Task: estimate the r²SCAN result for a Zn atom (bonded to 5 O; 3.78 Å from the defect) at an O vacancy (charge +2; the missing O was bonded to 3 In and 1 Ga; nearest metals Ga at 2.2 Å, In at 2.2 Å, In at 2.3 Å, In at 2.6 Å and Ga at 3.4 Å) in amorphous InGaZnO4 (remark: not checked against measurements; a learned potential made the glass; without the cell's charged background, about 0.2 eV higher per unit of positive charge; with the core hole its sign may differ).
Answer: initial-state zinc 1s core-electron binding energy minus its mean value in the film without defects 0.60 eV and change in the atom's initial-state Zn 1s binding energy on introducing the defect 0.43 eV